Calculated properties

According to HSE, W4Sn2TeS7Se4 (P1) (far pair) (remark: doubtful: it includes the strain energy of another functional's geometry) has a pair binding energy (negative = bound) of 0.218 eV.
According to TM, Ti4Si2CdSb5 (Cm) (far pair) (remark: doubtful: it includes the strain energy of another functional's geometry) has a pair binding energy (negative = bound) of -0.085 eV.